We ran PBE on BaNi<sub>2</sub>P<sub>2</sub> (I4/mmm, tetragonal) (biaxially strained by -2% in the (001) plane) and found that its atomic volume is 18.4 Å³/atom.